DFT results

formula & space group & system & theory & share of antisites at 1000 K by a learned potential's cluster expansion [%] & ordering energy by a learned potential's cluster expansion [meV per atom] \\
\hline
GeSeS & P2$_1$/c, #14 & pair: S Se & PET-MAD, in a cluster expansion on structures that the potential relaxed and DFT didn't & 50 & -2 \\
La$_2$SrSe$_2$S$_2$ & I2$_1$2$_1$2$_1$, #24 & pair: S Se & PET-MAD, in a cluster expansion on structures that the potential relaxed and DFT didn't & 50 & -5 \\
CdAu$_2$Pd$_3$ & Cmmm, #65 & pair: Au Cd & PET-MAD, in a cluster expansion on structures that the potential relaxed and DFT didn't & 66.7 & 7 \\